Calculated properties

crystal, system, theory, remark, ⁶⁷Zn quadrupolar coupling constant C_Q [MHz]
amorphous InGaZnO4, "Zn atom (bonded to 4 O at 1.90 to 2.07 Å), defect-free, quenched sample 2", LAK on r2SCAN geometries, such values missed their lab check; a learned potential made the glass, -17.7